DFT results

At the PBE level, Au₇Cu₃ [C2, No. 5] (biaxial ε_∥ = +3%, (100) plane) shows an a-axis lattice constant of 9.590 Å, a unit cell dimension b of 5.144 Å, a cell parameter along the c axis of 7.457 Å, a density of 15.40 g cm⁻³, an average nearest-neighbor distance ⟨d_NN⟩ of 2.773 Å and a min. Cu–1NN distance of 2.751 Å.